According to r²SCAN, Bi$_{2}$Ti$_{3}$P$_{6}$O$_{24}$ (R3) has an electrons per atom (filled shells, P 3p) of 1.0, a band centre from the valence band top (filled shells, P 3p) of -5.09 eV, an electrons per atom (filled shells, O 2p) of 5.0 and a band centre from the valence band top (filled shells, O 2p) of -2.86 eV.
According to r²SCAN, scheelite-type ReKO$_{4}$ has an electrons per atom (filled shells, K 3p) of 6.0, a band centre from the valence band top (filled shells, K 3p) of -10.11 eV, an electrons per atom (filled shells, Re 5d) of 3.9, a band centre from the valence band top (filled shells, Re 5d) of -3.87 eV, an electrons per atom (filled shells, O 2p) of 4.7 and a band centre from the valence band top (filled shells, O 2p) of -1.68 eV.